a free-standing (101) film of 5 cation layers cut from polar orthorhombic (Pca21) ZrO2, polar axis c, bare
functional: HSE06 on r2SCAN+rVV10 geometries
remark: not checked against measurements; it may have no barrier to the lower form; only metastable
vacuum level on the side the polarization points toward minus that on the opposite side: -1.51 eV

vacuum-separated Hf0.5Zr0.5O2 (101) slab containing 8 cation planes and constructed from the non-centrosymmetric orthorhombic structure (space group Pca2_1), polar c axis, alternate Hf and Zr layers, under +1.5% biaxial strain, OH⁻/H⁺ capping, 1 of each per 38 Å² cell, OH⁻ on the positive face and H⁺ on the negative face
functional: HSE06 on r2SCAN+rVV10 geometries
remark: not checked against measurements; sensitive to the arrangement of H
vacuum level on the side the polarization points toward minus that on the opposite side: 1.75 eV

vacuum-separated HfO2 (111) slab containing 5 cation planes and constructed from the non-centrosymmetric orthorhombic structure (space group Pca2_1), polar axis: c, cell: 1x2 (90 Å²), adsorbates: OH⁻ (positive face) and H⁺ (negative face), pairs per cell: 3
functional: r2SCAN on r2SCAN+rVV10 geometries
remark: not checked against measurements; sensitive to the arrangement of H
vacuum level on the side the polarization points toward minus that on the opposite side: 1.00 eV